DFT results

## GeSe₂ glass, reaction Ge-Se + HF → Ge-F + H-Se of one molecule with one Ge-Se bond, at one 2.41 Å bond picked as typical, with the attacked Ge bonded to 4 Se, and the leaving Se to 2 Ge at an angle of 103° to the bond, at the transition state
r2SCAN+rVV10 results
remark: a learned potential made the glass; a higher saddle may lie on the way
Ge–Se distance (attacked atom to leaving atom): 2.89 Å
internuclear distance r between the attacked germanium and the fluorine of the attacking molecule: 1.89 Å
distance between the attacking molecule's fluorine and the transferring hydrogen: 2.72 Å
interatomic distance between the departing Se and the migrating H: 1.48 Å

## GeSe glass, reaction Ge-Se + H2 → Ge-H + H-Se of one molecule with one Ge-Se bond, at one 2.38 Å bond picked as typical, with the attacked Ge bonded to 2 Se and 2 Ge, and the leaving Se to 2 Ge at an angle of 105° to the bond, in the product
r2SCAN+rVV10 results
remark: a learned potential made the glass
Ge–Se distance (attacked atom to leaving atom): 3.08 Å
Ge–H attack distance (target atom to the attacking atom of the molecule): 1.55 Å
distance between the attacking H of the molecule and the transferred H: 2.28 Å
interatomic distance between the departing Se and the migrating H: 1.48 Å